InNi₃P₅ (P4/mbm, no. 127)
functional: r²SCAN+rVV10
volume per atom: 15.9 Å³ per atom

As₄Ba₂MoSn (P2₁/m, no. 11)
functional: r2SCAN meta-GGA
volume per atom: 30.7 Å³ per atom

As₂Ba₅C (I4₁/a, no. 88)
functional: r2SCAN meta-GGA
volume per atom: 47.0 Å³ per atom

Bi₂FeO₅ (P1, no. 1)
functional: r²SCAN+U+rVV10
volume per atom: 13.4 Å³ per atom

BiCuO₆V (P1̄, no. 2)
functional: r²SCAN+rVV10
volume per atom: 12.3 Å³ per atom

Hg₂Mg₁₀Pb₇Sr₂ (I4mm, no. 107)
functional: r2SCAN meta-GGA
volume per atom: 28.2 Å³ per atom

Li2NbO3 (Immm)
functional: r2SCAN meta-GGA
volume per atom: 9.1 Å³ per atom

Mo3Mn3C (Fd-3m)
functional: r2SCAN meta-GGA
volume per atom: 12.9 Å³ per atom